DFT results

Ti3TaNb [C2/m], (110) surface, 9.6 Å film
functional: BEEF-vdW
density of states within about 0.2 eV of the Fermi energy: 1.640 states/eV per atom

BaSrCa6Se8 [Imm2]
functional: HSE06
mean atomic volume: 28.3 Å³ per atom